1. CF3C(O)CO adsorbed on Rh(211): optB88-vdW//rev-vdW-DF2 (remark: the same calculation in rev-vdW-DF2 missed its lab check) formation energy relative to H2O(g), CH4(g), HF(g) and H2(g) 4.92 eV
2. Ta(NH2)I3 adsorbed on N-terminated ε-TaN(10-11): optB88-vdW//rev-vdW-DF2 (remark: the same calculation in rev-vdW-DF2 missed its lab check; some starts fell apart, so it may be short-lived) formation energy ΔE_f with respect to solid tantalum and gaseous HI, NH3 and H2 -7.86 eV
3. F_i in a-In-Zn-O (In:Zn = 5:1), at a site where it rests at charge -1 as a fluoride ion, with F bonded to Zn at 2.01 Å, In at 2.14 Å, Fermi level at the conduction band minimum, against ½F2: HISS (remark: a learned potential made the glass; not checked against measurements; one site in one model) formation energy in charge state -1 -3.10 eV
4. SiHI adsorbed on Ni/Si-terminated NiSi(010) (axes b < a < c): r2SCAN+rVV10//rev-vdW-DF2 (remark: the same calculation in rev-vdW-DF2 missed its lab check) E_f [SiH4(g)/HI(g)/H2(g) reference] -2.30 eV
5. Al(CH3) adsorbate on Mo(110): RPBE//rev-vdW-DF2 (remark: the same calculation in rev-vdW-DF2 missed its lab check) formation energy with Al(s), CH4(g) and H2(g) as reference states -0.35 eV
6. O interstitial in low-density amorphous InGaZnO4 (4.75 g/cm³), at a site where it rests at charge 0 as a peroxide ion, with O bonded to Ga at 1.91 Å, In at 2.21 Å, and O bonded to Zn at 2.06 Å, In at 2.22 Å, Fermi level at the conduction band minimum, against ½O2: DFT (r2SCAN) (remark: a learned potential made the glass; not checked against measurements, and a related check on crystals missed; a single hole may be bound too weakly; one site in one model; a lower form of another sort isn't counted) formation energy in charge state -1 -0.34 eV
7. Ti(CH3CH(CH3)O)2N adsorbed on N/Ti-terminated TiN(100): rev-vdW-DF2 (remark: this method missed its lab check) reaction energy of formation from solid titanium and the gases CH4, H2O, NH3 and H2 0.09 eV
8. Zn(Me-amd) adsorbed on Ir(111), Me-amd: N,N'-dimethylacetamidinate: rev-vdW-DF2 (remark: this method missed its lab check; some starts fell apart, so it may be short-lived) formation energy ΔE_f with respect to solid zinc and gaseous CH4, NH3 and H2 2.37 eV
9. CHCHCH on the Al/Ir-terminated (110) surface of IrAl: RPBE//rev-vdW-DF2 (remark: the same calculation in rev-vdW-DF2 missed its lab check) E_form using CH4 gas and H2 gas as references 3.89 eV
10. Ni(PF3)2 on the Al/Ni-terminated (110) surface of NiAl: r2SCAN+rVV10//rev-vdW-DF2 (remark: the same calculation in rev-vdW-DF2 missed its lab check) formation energy ΔE_f with respect to solid nickel and gaseous HF, PH3 and H2 -5.05 eV
11. Al(N(CH3)2)(CH3) surface species on γ-TiAl(110) cut so that Al forms the outermost layer: r2SCAN+rVV10//rev-vdW-DF2 (remark: the same calculation in rev-vdW-DF2 missed its lab check; the slab's lower magnetic state isn't used) formation energy ΔE_f with respect to solid aluminum and gaseous CH4, NH3 and H2 0.59 eV
12. CH3CC adsorbed at the Si-terminated (011) face of MnP-structured RhSi, with axes b < a < c: RPBE//rev-vdW-DF2 (remark: the same calculation in rev-vdW-DF2 missed its lab check) E_form using CH4 gas and H2 gas as references 4.48 eV
13. surface-bound Ta(CH3CH(CH2)CH3)F4 on Al3Ta(110) with aluminum termination: r2SCAN+rVV10//rev-vdW-DF2 (remark: the same calculation in rev-vdW-DF2 missed its lab check) formation energy ΔE_f with respect to solid tantalum and gaseous CH4, HF and H2 -4.08 eV
14. Ru(CH2CHCHCH2) adsorbate on Ru(0001): r2SCAN+rVV10//rev-vdW-DF2 (remark: the same calculation in rev-vdW-DF2 missed its lab check) formation energy with Ru(s), CH4(g) and H2(g) as reference states 3.99 eV
15. Sc(CH3CH(CH2)CH3)Br2/Al3Sc(111) (Al/Sc-terminated): RPBE//rev-vdW-DF2 (remark: the same calculation in rev-vdW-DF2 missed its lab check) formation energy ΔE_f with respect to solid scandium and gaseous HBr, CH4 and H2 -1.16 eV
16. F_i in a-Ga-Zn-O (Ga:Zn = 2:1), at a site where it rests at charge -1 as a fluoride ion, with F bonded to Ga at 1.98 Å, Ga at 2.04 Å, Fermi level at the conduction band minimum, against ½F2: HISS (remark: a learned potential made the glass; not checked against measurements; one site in one model) formation energy in charge state -1 -3.86 eV